Calculated properties

| compound | space group | functional | maximum long-time d-shell magnetic moment in the paramagnetic phase [μ_B] | largest instantaneous d-shell magnetic moment [μ_B] | m*/m_band |
|---|---|---|---|---|---|
| Ca1 Mn1 P2 Rh1 | I-4m2 | PBEsol+DMFT | 0.454 | 1.971 | 1.371 |
| As2 Sb2 Ti1 Zr3 | P-6m2 | PBEsol+DMFT | 0.116 | 1.639 | 1.086 |
| C2 Nb2 Zr1 | Immm | PBEsol+DMFT | 0.055 | 1.673 | 1.058 |
| V7 Zn1 | I4/mmm | PBEsol+DMFT | 0.378 | 1.960 | 1.374 |